DFT results

Compound & System & Theory & Remark & In 3d binding energy relative to the average for indium in the defect-free film [eV] \\
\hline
low-density a-InGaZnO$_{4}$ model with ρ = 5.53 g·cm⁻³ & In atom (with a share of the trapped electrons; neighbours O at 2.10, 2.36, 2.55 and 2.60 Å; nearest metal In at 3.32 Å; 1.81 Å from the defect) at an O vacancy (charge 0; the missing O was bonded to 3 In; nearest metals In at 1.8 Å, In at 2.3 Å, In at 2.3 Å, Ga at 3.6 Å and Zn at 3.6 Å) & LAK ΔSCF on r2SCAN geometries & not checked against measurements; a learned potential made the glass & -0.62 \\
amorphous In-Ga-Zn-O (In:Ga:Zn = 4:2:3) & In atom (with a share of the trapped electrons; neighbours O at 2.13, 2.31, 2.35 and 2.35 Å; nearest metal Zn at 2.99 Å; 1.78 Å from the defect) at an O vacancy (charge 0; the missing O was bonded to 3 In and 1 Zn; nearest metals In at 1.8 Å, Zn at 1.8 Å, In at 2.5 Å, In at 3.1 Å and Zn at 3.6 Å) & LAK ΔSCF on r2SCAN geometries & not checked against measurements; a learned potential made the glass & -0.19 \\